First-principles data

We ran r2SCAN+rVV10 on S substituting for O (site 1 of 2) in CrO2F2 (P21/c) (1 in 16) (remark: doubtful: a label or description may not fit the structure that was computed) and found that its substitution energy is 2.12 eV.

When a neutral O vacancy (next to 1 Ni and 2 Pt) in a sheet of Pt3NiO8 (36-atom cell) is calculated with AM05 (remark: doubtful: the cell isn't fully relaxed), the VBM depth below vacuum is 7.13 eV.